DFT results

Sc4Ir2CoNi (space group C2/m, No. 12) was studied in r2SCAN, where its mean atomic volume equals 16 Å3/atom.
Within PET-OMat-S (machine-learned potential), Ga4Al2PSb4As (space group P1, No. 1) is found to have a mean atomic volume of 27 Å3/atom.
TaFeTe2 (space group P3m1, No. 156) was studied in r²SCAN+rVV10, where its mean atomic volume equals 24 Å3/atom.
Ba2RhAgN (space group P4/mmm, No. 123) was studied in LDA, where its mean atomic volume equals 24 Å3/atom.